DFT results

At the LDA level, NaTl-type CdLi shows a volume of 17 Å³ per atom.
At the r²SCAN level, HfSiTe (P4/nmm) (remark: doubtful) shows a density of states within about 0.2 eV of the Fermi level of 0.119 states/eV per atom.